Compound  Space group  Theory  a-axis lattice constant [Å]  Length of lattice vector b [Å]  Cell parameter along the c axis [Å]  Mass per unit volume [g/cc]  Mean nearest-neighbour distance [Å]  Minimum nearest-neighbour distance [Å]
ordered K₀.₆Na₀.₄Cl  No. 71  DFT (PBEsol)  4.180  6.074  21.33  2.088  2.907  2.787